α-quartz SiO2(0001) (9.7 geminal silanols per nm²) with 6.3 OH per nm² replaced by F, one impact of a neutral 50 eV Ar atom, incident along the normal, aimed at a point 0.1 Å from the highest Si atom, on a line that passes 1.10 Å from F 0.1 Å above the top and 1.50 Å from O 0.4 Å below the top, slab at 0 K, depths below the host's highest atom, negative above it; r2SCAN molecular dynamics (remark: one trajectory, not a mean); potential energy gained by the system at time 0.8 fs -0.02 eV; potential energy gained by the system at time 5 fs 0.12 eV; potential energy gained by the system at time 9.2 fs 1.54 eV; potential energy gained by the system at time 13.6 fs 8.32 eV; potential energy gained by the system at time 18.6 fs 14.31 eV; potential energy gained by the system at time 22.2 fs 18.68 eV
bare a-HfO2 modified by 2:1 Cl-for-O replacement (0.8/nm²), recoil ejection of Hf from the surface, kick along the outward normal to the Hf atom, which has 5 Hf-O and 1 Hf-Cl bonds to the surface and lies 1.50 Å below the highest atom, 1.19 nm² cell at 0 K, one trajectory after a recoil of 18.69 eV; r2SCAN molecular dynamics (remark: a learned potential made the glass); potential energy gained by the system at time 13.25 fs 1.93 eV; potential energy gained by the system at time 24.26 fs 3.84 eV; potential energy gained by the system at time 38.77 fs 6.04 eV; potential energy gained by the system at time 52.04 fs 6.56 eV; potential energy gained by the system at time 68.91 fs 8.36 eV; potential energy gained by the system at time 86.86 fs 10.71 eV
clean Al(111) surface after addition of 3.6 F/nm², recoil ejection of AlF from the surface, kick along the outward normal to the group AlF as a whole with ligands that it shared with its neighbours, which has 8 Al-Al and 1 F-Al bonds to the surface and whose Al lies 3.72 Å below the highest atom, 0.83 nm² cell at 0 K, one trajectory after a recoil of 4.942 eV; r2SCAN molecular dynamics; potential energy gained by the system at time 13.07 fs 0.60 eV; potential energy gained by the system at time 23.79 fs 1.37 eV; potential energy gained by the system at time 39.96 fs 1.83 eV; potential energy gained by the system at time 57.89 fs 2.25 eV; potential energy gained by the system at time 84.41 fs 3.14 eV; potential energy gained by the system at time 113.47 fs 3.57 eV
bare amorphous Al2O3, one impact of a neutral 50 eV Ar atom, incident along the normal, on a line that passes 0.79 Å from O 0.6 Å below the top and 0.88 Å from Al 1.2 Å below the top, slab at 0 K, depths below the host's highest atom, negative above it; r2SCAN molecular dynamics (remark: one trajectory, not a mean; a learned potential made the glass); potential energy gained by the system at time 31.6 fs 17.94 eV; potential energy gained by the system at time 52.6 fs 27.52 eV; potential energy gained by the system at time 79.8 fs 29.62 eV; potential energy gained by the system at time 101.3 fs 25.58 eV; potential energy gained by the system at time 139.3 fs 22.11 eV; potential energy gained by the system at time 157.9 fs 20.51 eV
bare Cu(110), one impact of a neutral 25 eV Ar atom, incident along the normal, on a line that passes 1.25 Å from Cu at the top and 1.01 Å from Cu 1.1 Å below the top, slab at 0 K, depths below the host's highest atom, negative above it; r2SCAN molecular dynamics (remark: one trajectory, not a mean); potential energy gained by the system at time 41.4 fs 12.70 eV; potential energy gained by the system at time 43.4 fs 12.33 eV; potential energy gained by the system at time 65 fs 10.38 eV; potential energy gained by the system at time 83.8 fs 10.89 eV; potential energy gained by the system at time 117.3 fs 13.11 eV; potential energy gained by the system at time 133.7 fs 13.20 eV
fluorinated anatase TiO2(001), with 4.7 terminal F per nm², recoil ejection of F from the surface, kick along the outward normal to the F atom, which has 1 F-Ti bond to the surface and is outermost, 1.28 nm² cell at 0 K, one trajectory after a recoil of 7.188 eV; r2SCAN molecular dynamics; potential energy gained by the system at time 6.54 fs 1.42 eV; potential energy gained by the system at time 14.17 fs 3.05 eV; potential energy gained by the system at time 23.44 fs 4.24 eV; potential energy gained by the system at time 32.68 fs 4.91 eV; potential energy gained by the system at time 47.93 fs 5.49 eV; potential energy gained by the system at time 62.62 fs 5.58 eV
Si0.5Ge0.5(100)-(2×1), with one H on each dimer atom, then modified (H replaced by Cl: 6.5 per nm²), recoil ejection of GeCl from the surface, kick along the outward normal to the group GeCl as a whole, which has 2 Ge-Ge and 1 Ge-Si bonds to the surface and whose Ge lies 2.05 Å below the highest atom, 1.22 nm² cell at 0 K, one trajectory after a recoil of 7.012 eV; r2SCAN molecular dynamics; potential energy gained by the system at time 171.88 fs 5.40 eV; potential energy gained by the system at time 215.6 fs 5.47 eV
amorphous InGaZnO4 with surface OH, after rearrangement, recoil ejection of In from the surface, kick along the outward normal to the In atom, which has 6 In-O bonds to the surface and lies 2.19 Å below the highest atom, 1.16 nm² cell at 0 K, one trajectory after a recoil of 10.3 eV; r2SCAN molecular dynamics (remark: may be off, as the trajectory didn't conserve energy well; a learned potential made the glass); potential energy gained by the system at time 181.18 fs 7.18 eV; potential energy gained by the system at time 238.18 fs 7.17 eV; potential energy gained by the system at time 289.18 fs 7.08 eV